DFT results

4H-silicon carbide, chlorine dopant on a carbon site paired with a titanium dopant on a silicon site, 4H polytype, charge 0, spin 1/2, on the quasi-cubic site of C and the quasi-cubic site of Si, about Cs symmetry, nucleus: Cl with 2 Si at 2.22 to 2.24 Å and 1 Ti at 2.41 Å, part of the defect, 2.41 Å from the atom with the most spin | r2SCAN on HSE06 geometries (remark: the ground state is unsure) | ³⁵Cl NQCC 19.6 MHz | N↑ − N↓ in the atom's Voronoi cell 0.032 electrons